Computed values

* F-covered TiN(100) at a coverage of 5.6 F atoms/nm², starting from the clean surface, reaction 1/2 F2(g) → F(surface), 0.71 nm² cell: rev-vdW-DF2//r2SCAN+rVV10 (remark: not checked against measurements) mean reaction energy (from zero up to this coverage) -4.21 eV, mean reaction energy (from 2.8 per nm² up to this coverage) -4.13 eV
* Al(110) + 8.9 S/nm² (adsorbed on the bare surface), reaction 1/2 S2(g) → S(surface), 0.90 nm² cell: r2SCAN+rVV10 (remark: this method missed its lab check; a rebuilt layer, which a real surface needn't reach) mean reaction energy (from zero up to this coverage) -2.70 eV, mean reaction energy (from 6.7 per nm² up to this coverage) -2.57 eV
* (0001)-oriented GaN with NH₂ (θ = 0.75) and NH₃ (θ = 0.25) on separate top Ga atoms, after F-for-NH₂ substitution at an areal density of 1.0 × 10¹⁴ cm⁻², reaction NH2(surface) + HF(g) → F(surface) + NH3(g), 1.05 nm² cell: rev-vdW-DF2//r2SCAN+rVV10 (remark: not checked against measurements; the polar slab has an unscreened field) mean reaction energy (from zero up to this coverage) -1.25 eV
* Cl-exchanged β-Si₃N₄(0001) (initially 6.0 NH₂ and 6.0 NH per nm², 0.7 NH₂ per nm² replaced by Cl), reaction NH2(surface) + HCl(g) → Cl(surface) + NH3(g), 1.50 nm² cell: r2SCAN+rVV10 (remark: not checked against measurements) mean reaction energy (from zero up to this coverage) -0.45 eV
* Ir(111), with a quarter layer of O in fcc hollows (2×2), after adsorbing 15.7 Cl per nm², reaction 1/2 Cl2(g) → Cl(surface), 1.02 nm² cell: rev-vdW-DF2//r2SCAN+rVV10 (remark: r2SCAN+rVV10 missed its lab check; a rebuilt layer, which a real surface needn't reach) mean reaction energy (from zero up to this coverage) -0.81 eV, mean reaction energy (from 11.8 per nm² up to this coverage) -0.29 eV
* initially bare monoclinic HfO2(-111), after adsorbing 10.7 HCl per nm², reaction HCl(g) → HCl(surface, split or whole), 1.31 nm² cell: HSE06//r2SCAN+rVV10 (remark: not checked against measurements; a rebuilt layer, which a real surface needn't reach) mean reaction energy (from zero up to this coverage) -0.85 eV, mean reaction energy (from 6.9 per nm² up to this coverage) -0.24 eV
* anatase TiO₂ (001), hydroxylated with 4.7 terminal OH per nm², at a HF coverage of 3.1 per nm², reaction HF(g) → HF(surface, split or whole), 1.28 nm² cell: rev-vdW-DF2//r2SCAN+rVV10 (remark: not checked against measurements) mean reaction energy (from zero up to this coverage) -1.14 eV, mean reaction energy (from 1.6 per nm² up to this coverage) -1.21 eV
* reconstructed, F-bearing fluorinated wurtzite ZnO(101̄0) after substitution of F for O (4.5 O sites per nm², 2 F per site), reaction O(surface) + 2 HF(g) → 2 F(surface) + H2O(g), 1.34 nm² cell: HSE06//r2SCAN+rVV10 (remark: not checked against measurements; a rebuilt layer, which a real surface needn't reach) mean reaction energy (from zero up to this coverage) -1.12 eV, mean reaction energy (from 3.0 per nm² up to this coverage) -0.90 eV